amorphous Si3N4 surface with 4.3 NH2 nm⁻² and 4.3 NH nm⁻², reaction N-H* + HfCp2Me2 → N-Hf(C5H5)2Me* + CH4 (HfCp2Me2 = bis(cyclopentadienyl)dimethylhafnium) at a full inhibitor layer of acetic acid (bound by AcOH + NH2* → C2H3O2* + NH3; 4.3 per nm²), A = 1.16 nm², P = 10 Pa by transition-state theory on ωB97M-V//r2SCAN+rVV10 (remark: not checked against measurements; from a constrained structure, not a true saddle; its edge-sharing tetrahedra may be unusually reactive; one patch of a glass that a learned potential made; the slab has a lower form; with estimated vibrations) => Arrhenius activation energy of the reaction from the adsorbed state (250 °C) 1.77 eV, log10 of the rate constant of the reaction from the adsorbed state in s⁻¹ (250 °C) -6.1, log10 of the reverse rate constant in s⁻¹ (250 °C) 7.4, log10 of the reaction probability per collision (250 °C) -15.4
OH-terminated amorphous SiO2 (4.1 OH nm⁻²), reaction O-H* + Zr(NMe2)4 → O-Zr(NMe2)3* + HNMe2 (Zr(NMe2)4 = tetrakis(dimethylamido)zirconium) at a full inhibitor layer of acetic acid (bound by AcOH + OH* → C2H3O2* + H2O; 3.4 per nm²), less one molecule per cell,, A = 1.45 nm², P = 10 Pa by transition-state theory on ωB97M-V//r2SCAN+rVV10 (remark: not checked against measurements; from a constrained structure, not a true saddle; one patch of a glass that a learned potential made; the slab has a lower form; with estimated vibrations) => Arrhenius activation energy of the reaction from the adsorbed state (250 °C) 0.16 eV, log10 of the rate constant of the reaction from the adsorbed state in s⁻¹ (250 °C) 11.5, log10 of the reverse rate constant in s⁻¹ (250 °C) -2.4, log10 of the reaction probability per collision (250 °C) -1.4
clean Ru(0001), reaction HfCp(NMe2)3 → C11H22HfN3* + H* (by C-H scission; HfCp(NMe2)3 = (cyclopentadienyl)tris(dimethylamido)hafnium) at a full inhibitor layer of benzotriazole (bound by benzotriazole → C6H5N3*; 1.9 per nm²), less one molecule per cell,, A = 1.57 nm², P = 10 Pa by transition-state theory on r2SCAN+rVV10 (remark: not checked against measurements; a spectator ligand has slipped on or left its metal; with estimated vibrations) => Arrhenius activation energy of the reaction from the adsorbed state (250 °C) 0.46 eV, log10 of the prefactor of the reaction from the adsorbed state in s⁻¹ (250 °C) 13.1, log10 of the rate constant of the reaction from the adsorbed state in s⁻¹ (250 °C) 8.6, log10 of the reverse rate constant in s⁻¹ (250 °C) 3.6, log10 of the reaction probability per collision (250 °C) 0.0
clean W(110), reaction HfCl4 → HfCl3* + Cl* at a full inhibitor layer of trichloro(propyl)silane (bound by Si(nPr)Cl3 → SiC3H7* + 3 Cl*; 1.3 per nm²), less one molecule per cell,, A = 1.48 nm², P = 10 Pa by transition-state theory on optB88-vdW//r2SCAN+rVV10 (remark: not checked against measurements; with estimated vibrations) => Arrhenius activation energy of the reaction from the adsorbed state (250 °C) 0.36 eV, log10 of the rate constant of the reaction from the adsorbed state in s⁻¹ (250 °C) 9.6, log10 of the reverse rate constant in s⁻¹ (250 °C) 9.8, log10 of the forward rate per site in s⁻¹, ignoring the reverse reaction (250 °C) 4.1
OH-terminated amorphous HfO2 (6.7 OH nm⁻²), reaction Hf(NMe2)4 → HfC8H24N4(H)* (in which the surface's O-H bond parts, with what it took from the surface in brackets; Hf(NMe2)4 = tetrakis(dimethylamido)hafnium) at a full inhibitor layer of (dimethylamino)trimethylsilane (bound by SiMe3(NMe2) + H* → SiC3H9* + C2H7N; 2.5 per nm²), A = 1.19 nm², P = 10 Pa by transition-state theory on ωB97M-V//r2SCAN+rVV10 (remark: not checked against measurements; one patch of a glass that a learned potential made; with estimated vibrations) => Arrhenius activation energy of the reaction from the adsorbed state (250 °C) 0.42 eV, log10 of the rate constant of the reaction from the adsorbed state in s⁻¹ (250 °C) 6.8, log10 of the forward rate per site in s⁻¹, ignoring the reverse reaction (250 °C) -0.8
amorphous Al2O3 with 7.2 OH per nm², reaction O-H* + MoO2Cl2 → O-MoO2Cl* + HCl at a full inhibitor layer of iodoethane (bound by EtI + H* → C2H5* + HI; 4.5 per nm²), less one molecule per cell,, 1.11 nm² cell, gas at 10 Pa by transition-state theory on rev-vdW-DF2//r2SCAN+rVV10 (remark: not checked against measurements; one patch of a glass that a learned potential made; the slab has a lower form; with estimated vibrations) => Arrhenius activation energy of the reaction from the adsorbed state (400 °C) 0.62 eV, log10 of the rate constant of the reaction from the adsorbed state in s⁻¹ (400 °C) 8.4, log10 of the reverse rate constant in s⁻¹ (400 °C) 9.8, log10 of the reaction probability per collision (400 °C) -3.3